crystal & space group & case & functional & computed band gap [eV] \\
\hline
trigonal AlCCrTi & P$\bar{3}$m1, no. 164 & -1% isotropic strain within the (0001) plane & PBEsol & 0.00 \\